DFT results

Within derived from AMSET without the carriers' screening of phonons (r2SCAN's bands fitted to HSE06's, with spin-orbit coupling), and from the phonons' Boltzmann equation (r2SCAN+rVV10), CsNa2Sb3Sn3 (#156) (temperature: 300) is found to have a peak n-type ZT at 600 K with the lattice thermal conductivity scaled from 300 K of 1.76.
Within derived from AMSET without the carriers' screening of phonons (r2SCAN's bands fitted to HSE06's, with spin-orbit coupling), and from the phonons' Boltzmann equation (r2SCAN+rVV10), barium hafnium sulfide (#62) (temperature: 300) is found to have a peak n-type ZT at 600 K with the lattice thermal conductivity scaled from 300 K of 0.46.
Within derived from AMSET without the carriers' screening of phonons (r2SCAN's bands fitted to HSE06's, with spin-orbit coupling), and from the phonons' Boltzmann equation (r2SCAN), AuNa2P (#63) (temperature: 300) is found to have a peak n-type ZT at 600 K with the lattice thermal conductivity scaled from 300 K of 0.71.
sulvanite-type copper tantalum telluride (temperature: 300) was studied in derived from AMSET without the carriers' screening of phonons (r2SCAN's bands fitted to HSE06's, with spin-orbit coupling), and from the phonons' Boltzmann equation (r2SCAN+rVV10), where its peak n-type ZT at 600 K with the lattice thermal conductivity scaled from 300 K equals 0.86.
sulvanite-type Cu3NbTe4 (temperature: 300) was studied in derived from AMSET without the carriers' screening of phonons (r2SCAN's bands fitted to HSE06's, with spin-orbit coupling), and from the phonons' Boltzmann equation (r2SCAN), where its peak n-type ZT at 600 K with the lattice thermal conductivity scaled from 300 K equals 0.78.
BaCu2GeSe4 (#152) was studied in derived from AMSET without the carriers' screening of phonons (r2SCAN's bands fitted to HSE06's, with spin-orbit coupling), and from the phonons' Boltzmann equation (r2SCAN+rVV10), where its peak n-type ZT at 600 K with the lattice thermal conductivity scaled from 300 K equals 0.56.
Cd2HgS2Se (#36) was studied in derived from AMSET without the carriers' screening of phonons (r2SCAN's bands fitted to HSE06's, with spin-orbit coupling), and from the phonons' Boltzmann equation (r2SCAN+rVV10), where its peak n-type ZT at 600 K with the lattice thermal conductivity scaled from 300 K equals 0.33.
HfSe3Sn (#62) (temperature: 300) was studied in derived from AMSET without the carriers' screening of phonons (r2SCAN's bands fitted to HSE06's, with spin-orbit coupling), and from the phonons' Boltzmann equation (r2SCAN+rVV10), where its peak n-type ZT at 600 K with the lattice thermal conductivity scaled from 300 K equals 0.6.
SiTe3Tl2 (#14) (temperature: 600, bands: hse06, carriers: electrons, doping: 19) was studied in derived from AMSET without the carriers' screening of phonons (r2SCAN's bands fitted to HSE06's, with spin-orbit coupling), and from the phonons' Boltzmann equation (r2SCAN+rVV10), where its peak n-type ZT at 600 K with the lattice thermal conductivity scaled from 300 K equals 1.29.
Within derived from AMSET without the carriers' screening of phonons (r2SCAN's bands fitted to HSE06's, with spin-orbit coupling), and from the phonons' Boltzmann equation (r2SCAN+rVV10), Ag2GeTe4Zn (#82) (temperature: 300) is found to have a peak n-type ZT at 600 K with the lattice thermal conductivity scaled from 300 K of 1.15.
Within derived from AMSET without the carriers' screening of phonons (r2SCAN's bands fitted to HSE06's, with spin-orbit coupling), and from the phonons' Boltzmann equation (r2SCAN+rVV10), ordered Hg0.25Cd0.75Se2 (#148) (temperature: 600, bands: hse06, carriers: electrons, doping: 19) is found to have a peak n-type ZT at 600 K with the lattice thermal conductivity scaled from 300 K of 0.88.
Within derived from AMSET without the carriers' screening of phonons (r2SCAN's bands fitted to HSE06's, with spin-orbit coupling), and from the phonons' Boltzmann equation (r2SCAN+rVV10), As2Te2Se (P21/c) (temperature: 300) is found to have a peak n-type ZT at 600 K with the lattice thermal conductivity scaled from 300 K of 1.10.
mercury sulfide (#15) (temperature: 300) was studied in derived from AMSET without the carriers' screening of phonons (r2SCAN's bands fitted to HSE06's, with spin-orbit coupling), and from the phonons' Boltzmann equation (r2SCAN+rVV10), where its peak n-type ZT at 600 K with the lattice thermal conductivity scaled from 300 K equals 0.71.
kesterite-type Ag2GeSe4Zn (temperature: 300) was studied in derived from AMSET without the carriers' screening of phonons (r2SCAN's bands fitted to HSE06's, with spin-orbit coupling), and from the phonons' Boltzmann equation (r2SCAN), where its peak n-type ZT at 600 K with the lattice thermal conductivity scaled from 300 K equals 0.71.
Cu2SeSiTe2 (#36) was studied in derived from AMSET without the carriers' screening of phonons (r2SCAN's bands fitted to HSE06's, with spin-orbit coupling), and from the phonons' Boltzmann equation (r2SCAN), where its peak n-type ZT at 600 K with the lattice thermal conductivity scaled from 300 K equals 0.46.
Bi4CuSnIr7Se11 (R3) (temperature: 600, bands: hse06, carriers: electrons, doping: 19) was studied in derived from AMSET without the carriers' screening of phonons (r2SCAN's bands fitted to HSE06's, with spin-orbit coupling), and from the phonons' Boltzmann equation (r2SCAN+rVV10), where its peak n-type ZT at 600 K with the lattice thermal conductivity scaled from 300 K equals 0.96.
AsGeSe (#52) was studied in derived from AMSET without the carriers' screening of phonons (r2SCAN's bands fitted to HSE06's, with spin-orbit coupling), and from the phonons' Boltzmann equation (r2SCAN+rVV10), where its peak n-type ZT at 600 K with the lattice thermal conductivity scaled from 300 K equals 0.35.
AgAuSiSe3 (Cc) (temperature: 600, bands: hse06, carriers: electrons, doping: 19) was studied in derived from AMSET without the carriers' screening of phonons (r2SCAN's bands fitted to HSE06's, with spin-orbit coupling), and from the phonons' Boltzmann equation (r2SCAN+rVV10), where its peak n-type ZT at 600 K with the lattice thermal conductivity scaled from 300 K equals 1.42.
Within derived from AMSET without the carriers' screening of phonons (r2SCAN's bands fitted to HSE06's, with spin-orbit coupling), and from the phonons' Boltzmann equation (r2SCAN+rVV10), BaNiC2 (P41) (temperature: 300) is found to have a peak n-type ZT at 600 K with the lattice thermal conductivity scaled from 300 K of 0.41.
CdZnSb2 (P21/c) (temperature: 300) was studied in derived from AMSET without the carriers' screening of phonons (r2SCAN's bands fitted to HSE06's, with spin-orbit coupling), and from the phonons' Boltzmann equation (r2SCAN+rVV10), where its peak n-type ZT at 600 K with the lattice thermal conductivity scaled from 300 K equals 2.76.
PbGeS2 (P21/c) (temperature: 300) was studied in derived from AMSET without the carriers' screening of phonons (r2SCAN's bands fitted to HSE06's, with spin-orbit coupling), and from the phonons' Boltzmann equation (r2SCAN+rVV10), where its peak n-type ZT at 600 K with the lattice thermal conductivity scaled from 300 K equals 0.63.
Within derived from AMSET without the carriers' screening of phonons (r2SCAN's bands fitted to HSE06's, with spin-orbit coupling), and from the phonons' Boltzmann equation (r2SCAN+rVV10), molybdenum ditelluride (#166) (temperature: 300) is found to have a peak n-type ZT at 600 K with the lattice thermal conductivity scaled from 300 K of 0.51.
Within derived from AMSET without the carriers' screening of phonons (r2SCAN's bands fitted to HSE06's, with spin-orbit coupling), and from the phonons' Boltzmann equation (r2SCAN+rVV10), OsMo2Te4 (P-1) (temperature: 300) is found to have a peak n-type ZT at 600 K with the lattice thermal conductivity scaled from 300 K of 0.46.
zirconium dibromide (#194) (temperature: 300) was studied in derived from AMSET without the carriers' screening of phonons (r2SCAN's bands fitted to HSE06's, with spin-orbit coupling), and from the phonons' Boltzmann equation (r2SCAN+D4), where its peak n-type ZT at 600 K with the lattice thermal conductivity scaled from 300 K equals 0.4.
Within derived from AMSET without the carriers' screening of phonons (r2SCAN's bands fitted to HSE06's, with spin-orbit coupling), and from the phonons' Boltzmann equation (r2SCAN+rVV10), Sn3TeSe2 (Pnma) (temperature: 300) is found to have a peak n-type ZT at 600 K with the lattice thermal conductivity scaled from 300 K of 0.63.
GePb2SnTe4 (#8) (temperature: 300) was studied in derived from AMSET without the carriers' screening of phonons (r2SCAN's bands fitted to HSE06's, with spin-orbit coupling), and from the phonons' Boltzmann equation (r2SCAN+rVV10), where its peak n-type ZT at 600 K with the lattice thermal conductivity scaled from 300 K equals 1.38.